Formula, Space group, System, expt., Method, Remark, Result
hexagonal ordered NaBeP₀.₅As₀.₅, No. 187, -, -, PET-OMat-S (machine-learned potential), -, elastic constant C44 18.76 GPa; Poisson's ratio νH in the Hill approximation 0.204; polycrystalline longitudinal sound velocity 6.071 km/s; polycrystalline transverse sound velocity 3.704 km/s; Debye temperature derived from elastic moduli 463.1 K
hcp argon, No. 194, under 2 GPa, "Ar (fcc, Fm-3m) at ambient pressure: band gap = 14.2 eV", PBE0-1/3, -, theoretical VBM–CBM gap 12.16 eV
tetragonal cesium silver carbide CsAgC₂, No. 123, -, -, GW (G₀W₀@HSE06), -, theoretical Eg^dir 4.589 eV
Mo2N, R-3m, at 8 GPa, -, HISS, -, density of electronic states g(E) within roughly 0.2 eV on either side of the Fermi level 0.382 states/eV per atom; mean magnitude of the group velocity on the Fermi surface 5.003 10⁵ m/s
monoclinic ordered Ga₀.₇₅Al₀.₂₅As, No. 6, -, -, PBEsol, -, V/N 22.7 Å3/atom
cubic intermetallic Rh₂CuV, No. 225, cell parameters taken from Rh₂CuPb, -, r2SCAN, "doubtful: the average over energy may be far from the value at the Fermi level itself, and can even change the other way", density of electronic states g(E) within roughly 0.2 eV on either side of the Fermi level 0.495 states/eV per atom
rhombohedral potassium calcium indium bromide KCa₂InBr₆, No. 146, -, -, MS2, -, theoretical VBM–CBM gap 3.67 eV
LaZrPd2, P4/mmm, -, -, r2SCAN+SOC, -, V/N 21.5 Å3/atom
cubic ordered ScAl₀.₅Ga₀.₅, No. 225, -, -, MS0, -, density of electronic states g(E) within roughly 0.2 eV on either side of the Fermi level 0.401 states/eV per atom; mean magnitude of the group velocity on the Fermi surface 3.525 10⁵ m/s
trigonal V₂CN, No. 156, cell parameters taken from Ta₂CN, -, TPSS, -, net magnetic moment μ 0.75 μ_B/atom
tetragonal gold silicide Au₄Si, No. 121, -, -, optB88-vdW, -, density of electronic states g(E) within roughly 0.2 eV on either side of the Fermi level 0.116 states/eV per atom
tetragonal zirconium arsenide Zr₂As, No. 139, under 16 GPa, -, r2SCAN, without LO-TO splitting, top zone-centre optical mode 298 cm-1